DFT results

Q: What does PBEsol give for Σ3 [1-10]((552)/(112)) asymmetric tilt GB of fcc Al (remark: not checked against measurements)?
A: The work of separation is 2.04 J/m².